DFT results

Q: What does PBE give for Zr3Ge3N8 (R3)?
A: The electron effective mass is 0.37 m_e.

Task: estimate the r2SCAN result for SrBiO3 (P21/c) (+4.5% biaxial strain in the (001) plane).
Answer: electron effective mass 0.37 m_e

Q: What does LDA give for Sn3GeS8 (P2/m) (remark: doubtful)?
A: The electron effective mass is 0.47 m_e.

Q: What does PBEsol give for LaLuO3 (P3m1) (remark: doubtful)?
A: The electron effective mass is 1.16 m_e.

Q: What does PBEsol give for ScBN2 (R3m)?
A: The electron effective mass is 1.27 m_e.

Task: estimate the rev-vdW-DF2 result for Sn2SSe (Amm2).
Answer: electron effective mass 0.19 m_e

Task: estimate the SCAN result for a free-standing 2D crystal of W2SSe3 (uniaxial strain εyy = +2%, y in-plane and ⊥ shortest lattice vector).
Answer: electron effective mass 0.29 m_e

Q: What does SCAN give for SnPbBr4 (P2/m) (strained +5.4% in shear between [010] and [001])?
A: The electron effective mass is 0.41 m_e.

Task: estimate the revTPSS result for a sheet of Hf2Se3S (+1.6% uniaxial strain along a shortest lattice vector, other dimensions held).
Answer: electron effective mass 0.33 m_e

Task: estimate the vdW-DF-cx result for SnGeO4 (Pmn21) (-1% (010) biaxial strain).
Answer: electron effective mass 0.20 m_e

Task: estimate the PBE+D3(BJ) result for SnBeS2 (Cm).
Answer: electron effective mass 0.48 m_e

Q: What does GFN1-xTB (tight binding) give for WMoSe4 (P-6m2) (remark: doubtful)?
A: The electron effective mass is 1.06 m_e.

Task: estimate the PBEsol result for LuInGa2O6 (P-3m1) (in the unit cell of ScInGa2O6).
Answer: electron effective mass 0.29 m_e

Q: What does PBEsol+D3 give for Mg4Zn3O7 (R3m) (P = 8 GPa)?
A: The electron effective mass is 0.32 m_e.

Task: estimate the PBEsol result for BaSnS2 (P21/c) ([010] axis strained uniaxially by +1%).
Answer: electron effective mass 0.69 m_e

Q: What does PBEsol give for NbVMoO8 (Cm) ([001] axis strained uniaxially by +2%)?
A: The electron effective mass is 1.13 m_e.

Task: estimate the PBEsol result for Zn4TeSe3 (P-43m).
Answer: electron effective mass 0.09 m_e

Task: estimate the rev-vdW-DF2 result for Sr2TiSnO6 (P4/m) (-0.75% (110) biaxial strain).
Answer: electron effective mass 0.43 m_e

Task: estimate the PBEsol result for Mg3ZnO4 (P3m1) (+3% (11-20) biaxial strain).
Answer: electron effective mass 0.29 m_e

Q: What does optB88-vdW give for Sc3AlN4 (Cm)?
A: The electron effective mass is 0.48 m_e.

Q: What does PBEsol give for Ge3Si3N8 (C2)?
A: The electron effective mass is 0.37 m_e.

Task: estimate the PBE result for NaBaTiBiO6 (F-43m).
Answer: electron effective mass 0.34 m_e

In experiments on unstrained SiC (4H, P63mc), the electron mass is 0.36 m_e (conductivity).
Task: estimate the GFN1-xTB (tight binding) result for 4H-SiC (+1.6% (11-20) biaxial strain).
Answer: electron effective mass 0.54 m_e

Task: estimate the PBE+D3(BJ) result for Sb2CO5 (Imm2) (at 1.5 GPa).
Answer: electron effective mass 0.56 m_e

Q: What does PBEsol+D3 give for InGaAlAs3 (Cm) ([001] axis strained uniaxially by -1%)?
A: The electron effective mass is 0.05 m_e.

Task: estimate the GLLB-SC result for PbGe3Si2N8 (Pm) (-3.6% uniaxial strain along [010]).
Answer: electron effective mass 0.37 m_e

Q: What does RPBE give for MgCdS2 (R3m) (+2% biaxial strain in the (0001) plane)?
A: The electron effective mass is 0.19 m_e.

Experimentally, Si3N4 (amorphous) has an electron mass of 0.5 m_e (film, approximate value).
Task: estimate the PBEsol result for beta-Si3N4 (P = 3 GPa).
Answer: electron effective mass 0.49 m_e

Q: What does LDA+SOC give for tetragonal LiInO2 (+2.4% (001) biaxial strain)?
A: The electron effective mass is 0.31 m_e.

Q: What does LAK give for YInN2 (I41/amd)?
A: The electron effective mass is 0.21 m_e.

Q: What does r2SCAN give for Ca2BiNbO6 (Amm2) (in the unit cell of Sr2BiNbO6)?
A: The electron effective mass is 1.15 m_e.

Task: estimate the r2SCAN result for Na3VO4 (I-42m).
Answer: electron effective mass 2.40 m_e